First-principles data

DD-PBE0 on HSE06 geometries gives Fe on Ga's site next to interstitial Li in wurtzite GaN (space group P63mc) (charge +1, spin 5/2, about Cs symmetry, nucleus: Ga with 4 N at 1.94 to 1.95 Å, 3.2 Å from the atom with the most spin, mean of 2 alike) (remark: the isotropic part lacks core polarization) an isotropic hyperfine parameter a(⁶⁹Ga) of 7.04 MHz and an axial hyperfine coupling constant b of ⁶⁹Ga (with A∥ = a + 2b) of 1.03 MHz.
r2SCAN on HSE06 geometries gives the (Fe_Ga + Li_Ga) complex in monoclinic gallium sesquioxide (charge +1, spin 3, on the Ga site with 4 O at a mean 1.84 Å and the Ga site with 6 O at a mean 2.00 Å, about C1 symmetry, nucleus: Ga with 4 O at 1.82 to 1.90 Å, 5.42 Å from the atom with the most spin) (remark: the isotropic part lacks core polarization; in a test radical the isotropic part was over 25% off the all-electron value) an isotropic hyperfine parameter a(⁶⁹Ga) of -13.7 MHz and an axial hyperfine coupling constant b of ⁶⁹Ga (with A∥ = a + 2b) of 0.22 MHz.
DFT-HSE06 predicts that the (B_Ga + V_Ga) complex in zinc-blende gallium monoarsenide (charge -2, spin 1/2, about Cs symmetry, nucleus: Ga with 4 As at 2.45 to 2.49 Å, 5.76 Å from the atom with the most spin) (remark: the isotropic part lacks core polarization) has an isotropic hyperfine parameter a(⁶⁹Ga) of 35.7 MHz and an axial hyperfine coupling constant b of ⁶⁹Ga (with A∥ = a + 2b) of 5.83 MHz.